Simulation summary

| Crystal | Symmetry | Case | Functional | Strain normal to the (0001) plane [%] |
|---|---|---|---|---|
| Hf5CuSn3 | No. 193 | -1% (0001) biaxial strain | DFT (PBEsol) | 0.550 |
| Li2TaNbO6 | No. 148 | +1% (0001) biaxial strain | DFT (PBE) | -0.694 |
| ordered Sn0.125Ge0.625Si0.25 | No. 160 | +1.5% (0001) biaxial strain | DFT (PBE) | -0.599 |
| carborundum | No. 156 | +0.75% (0001) biaxial strain | DFT (PBE) | -0.139 |
| Li2Fe3TeO8 | No. 186 | +3% (0001) biaxial strain | DFT (PBE) | -1.985 |
| ZrSnS3Se | P3m1 | -2.4% biaxial strain in the (0001) plane | PBE+D3(BJ) | 1.273 |
| InGa2AlO6 | No. 146 | +1.5% (0001) biaxial strain | DFT (PBE) | -1.009 |
| corundum-type indium sesquioxide | No. 167 | +2.4% (0001) biaxial strain | DFT (PBE) | -2.292 |
| CrVO3 | No. 161 | +0.5% (0001) biaxial strain | DFT (PBEsol) | -0.516 |
| ordered CdS0.5Se0.5 | No. 156 | +1.5% (0001) biaxial strain | DFT (PBEsol) | -1.317 |
| 1T-HfSe2 | P-3m1 | +3% biaxial strain in the (0001) plane | PBE+D3(BJ) | -1.251 |
| Mg2GeSiO6 | R3 | -2% biaxial strain in the (0001) plane | DFT (PBEsol) | 1.052 |
| Ga2SeS | P3m1 | -3% biaxial strain in the (0001) plane | PBE+D3(BJ) | 1.567 |
| Ti2CN | No. 166 | -3% (0001) biaxial strain | DFT (PBE) | 1.767 |
| ordered MoS0.5Se1.5 | No. 156 | -1.5% (0001) biaxial strain | PBE+D3(BJ) | 0.599 |
| InAlO3 | No. 194 | -0.5% (0001) biaxial strain | DFT (PBEsol) | 0.435 |
| Ru6Rh7Co | No. 156 | -2% (0001) biaxial strain | DFT (PBE) | 1.255 |
| In3GaSe3S | No. 156 | +1.5% (0001) biaxial strain | PBE+D3(BJ) | -1.164 |
| CaV2As2 | No. 164 | +0.75% (0001) biaxial strain | DFT (PBE) | -0.469 |
| α-quartz SiO2 | P3221 | +2% biaxial strain in the (0001) plane | DFT (PBEsol) | -0.256 |
| IrAl5 | No. 167 | -0.8% (0001) biaxial strain | DFT (PBEsol) | 0.857 |
| 1T-platinum(IV) selenide | - | -3% (0001) biaxial strain | PBE+D3(BJ) | 4.685 |
| ZrRuN2 | R-3m | +2% biaxial strain in the (0001) plane | DFT (PBE) | -1.544 |
| hexagonal lanthanum trichloride | - | +2.4% (0001) biaxial strain | DFT (PBE) | -2.007 |